First-principles data

* HfZrS$_3$Se (C2/m): r2SCAN+D3(BJ) unit cell dimension a 24.68 Å, lattice constant b 3.678 Å, unit-cell edge length c 6.371 Å, density 5.278 g/cm³, average nearest-neighbour interatomic distance 2.565 Å, lattice parameter β (conventional cell) 104.6 deg
* PtPd$_2$Ge$_4$ (R$\bar{3}$m): r2SCAN unit cell dimension a 3.946 Å, unit-cell edge length c 27.25 Å
* GdAuCu$_4$ (F$\bar{4}$3m), Zn incorporated on the Cu sublattice, on 1 of 16 sublattice sites: PBEsol unit cell dimension a 7.055 Å, average distance from the dopant site to its 6 nearest neighbors 2.508 Å, volume change per atom 0.684 %
* CuAl2-type FeSn$_2$, Rh incorporated on the Fe sublattice, on 1 of 8 sublattice sites: r2SCAN (remark: not the ground state) unit cell dimension a 6.620 Å, unit-cell edge length c 5.342 Å, average distance from the dopant site to its 10 nearest neighbors 2.815 Å, volume change per atom 0.950 %
* In$_3$Se$_2$S$_2$ (R3m): r2SCAN unit cell dimension a 8.024 Å, unit-cell edge length c 19.48 Å
* Pd$_2$Si (P31m), Li incorporated on the Si sublattice (site 2 of 2), on 1 of 9 sublattice sites: PBEsol unit cell dimension a 6.496 Å, unit-cell edge length c 3.421 Å, average distance from the dopant site to its 9 nearest neighbors 2.651 Å, volume change per atom 0.142 %
* In$_3$Sn (P4/mmm): r2SCAN unit cell dimension a 4.762 Å, unit-cell edge length c 4.689 Å
* HHgOF (P2$_1$2$_1$2$_1$), N incorporated on the O sublattice, on 1 of 8 sublattice sites: r2SCAN+D3(BJ) unit cell dimension a 4.975 Å, lattice constant b 5.778 Å, unit-cell edge length c 6.922 Å, ⟨d$_{NN}$⟩ at the dopant site 1.040 Å, volume change per atom -1.056 %
* Hf3Pt2Se10 (C2/m), I substituting for Se (site 5 of 5), 10% I: r2SCAN+D3(BJ) unit cell dimension a 13.70 Å, lattice constant b 3.772 Å, unit-cell edge length c 14.42 Å, average distance from the dopant site to its 3 nearest neighbors 2.892 Å, volume change per atom 2.530 %
* HfCu4Zn4 (I4/mmm), Ga substituting for Zn, 1 in 12: r2SCAN unit cell dimension a 8.370 Å, unit-cell edge length c 3.544 Å, average distance from the dopant site to its 12 nearest neighbors 2.697 Å, volume change per atom 0.377 %
* Ca$_3$LaPd$_4$ (P4/mmm): r2SCAN unit cell dimension a 3.568 Å, unit-cell edge length c 14.07 Å
* Ag2Ga3Sn3 (C222): r2SCAN (remark: doubtful: the k-mesh, or the interpolation on it, may be too coarse) unit cell dimension a 6.248 Å, lattice constant b 8.391 Å, unit-cell edge length c 6.514 Å
* YSc2N3 (P-3m1), Al substituting for Sc, 1 in 8: r2SCAN unit cell dimension a 3.264 Å, unit-cell edge length c 7.983 Å, average distance from the dopant site to its 6 nearest neighbors 2.223 Å, volume change per atom -1.927 %
* Sr3AlO4F (I4/mcm), Ca substituting for Sr (10-fold site), 1 in 12: r2SCAN unit cell dimension a 6.779 Å, unit-cell edge length c 11.14 Å, average distance from the dopant site to its 10 nearest neighbors 2.804 Å, volume change per atom 0.187 %
* Nb$_3$CN$_2$ (R32), Sb incorporated on the Nb sublattice (site 1 of 2), on 1 of 24 sublattice sites: r2SCAN unit cell dimension a 5.231 Å, unit-cell edge length c 16.59 Å, average distance from the dopant site to its 6 nearest neighbors 2.334 Å, volume change per atom 1.235 %
* Rh14CuAl (P4/mmm): r2SCAN unit cell dimension a 5.364 Å, unit-cell edge length c 7.570 Å
* polar orthorhombic HfO$_2$ (Pca2$_1$), Pb incorporated on the Hf sublattice, 12.5% Pb-doped: r2SCAN unit cell dimension a 5.283 Å, lattice constant b 5.054 Å, unit-cell edge length c 5.093 Å, average distance from the dopant site to its 7 nearest neighbors 2.225 Å, volume change per atom 1.834 %
* ilmenite-type ZnSnO$_3$ (R$\bar{3}$), Fe incorporated on the Sn sublattice, on 1 of 8 sublattice sites: r2SCAN unit cell dimension a 5.265 Å, unit-cell edge length c 14.03 Å, average distance from the dopant site to its 6 nearest neighbors 1.969 Å, volume change per atom -1.524 %
* YAu$_3$ (Pmmn): PBEsol unit cell dimension a 4.969 Å, lattice constant b 6.065 Å, unit-cell edge length c 5.082 Å, density 14.74 g/cm³, average nearest-neighbour interatomic distance 2.914 Å, minimum distance between any two atoms 2.900 Å
* fergusonite LuTaO$_4$ (C2/c), Cd incorporated on the Ta sublattice, 25% Cd-doped: r2SCAN unit cell dimension a 6.967 Å, lattice constant b 10.86 Å, unit-cell edge length c 5.138 Å, average distance from the dopant site to its 4 nearest neighbors 2.153 Å, volume change per atom 2.559 %
* purple plague (AuAl$_2$), Ru incorporated on the Au sublattice, on 1 of 8 sublattice sites: r2SCAN unit cell dimension a 5.999 Å, average distance from the dopant site to its 8 nearest neighbors 2.495 Å, volume change per atom -0.428 %
* Zr$_2$Pt$_3$S$_5$Se$_5$ (P3m1), I incorporated on the Se sublattice (site 5 of 5), on 1 of 15 sublattice sites: r2SCAN+D3(BJ) unit cell dimension a 3.669 Å, unit-cell edge length c 28.20 Å, average distance from the dopant site to its 3 nearest neighbors 2.977 Å, volume change per atom 1.076 %
* BaPd$_2$AsSb (Fmmm): r2SCAN unit cell dimension a 6.570 Å, lattice constant b 6.572 Å, unit-cell edge length c 21.34 Å, density 7.883 g/cm³, average nearest-neighbour interatomic distance 2.820 Å, mean Sb–neighbor distance (6 nearest neighbors) 2.809 Å
* MnFePt$_3$Ni$_3$ (P$\bar{4}$m2): PBEsol unit cell dimension a 3.694 Å, unit-cell edge length c 7.445 Å
* BaSrAg$_2$Sb$_2$ (P$\bar{3}$m1), Sn incorporated on the Sb sublattice, on 1 of 8 sublattice sites: r2SCAN unit cell dimension a 4.803 Å, unit-cell edge length c 9.101 Å, average distance from the dopant site to its 3 nearest neighbors 2.744 Å, volume change per atom 0.517 %
* tetragonal GeO$_2$, Cu incorporated on the Ge sublattice, on 1 of 8 sublattice sites: r2SCAN unit cell dimension a 4.435 Å, unit-cell edge length c 2.860 Å, average distance from the dopant site to its 6 nearest neighbors 1.912 Å, volume change per atom 0.765 %
* ScPt$_6$Zn (P4/mmm), Cd incorporated on the Zn sublattice, on 1 of 4 sublattice sites: r2SCAN unit cell dimension a 3.954 Å, unit-cell edge length c 7.886 Å, average distance from the dopant site to its 12 nearest neighbors 2.818 Å, volume change per atom 1.071 %
* SrRuOsO$_6$ (P312), N incorporated on the O sublattice, 16.7% N-doped: r2SCAN unit cell dimension a 5.287 Å, unit-cell edge length c 5.254 Å, average distance from the dopant site to its 2 nearest neighbors 1.839 Å, volume change per atom 0.127 %
* Sr2Ni4SnAs3 (P-4m2), Ga substituting for Sn, 1 in 4: r2SCAN unit cell dimension a 4.223 Å, unit-cell edge length c 9.930 Å, average distance from the dopant site to its 4 nearest neighbors 2.423 Å, volume change per atom -1.219 %
* GaS (R$\bar{3}$m), Cd incorporated on the Ga sublattice, on 1 of 14 sublattice sites: r2SCAN+D3(BJ) unit cell dimension a 3.629 Å, unit-cell edge length c 22.84 Å, average distance from the dopant site to its 4 nearest neighbors 2.527 Å, volume change per atom 0.581 %
* BaIrRh2In4 (C2/m): r2SCAN unit cell dimension a 7.816 Å, lattice constant b 4.510 Å, unit-cell edge length c 10.60 Å, density 9.123 g/cm³, average nearest-neighbour interatomic distance 2.842 Å, mean Ba–neighbor distance (6 nearest neighbors) 3.519 Å
* Nb$_2$CuAl$_3$ (R$\bar{3}$m): r2SCAN unit cell dimension a 5.125 Å, unit-cell edge length c 11.93 Å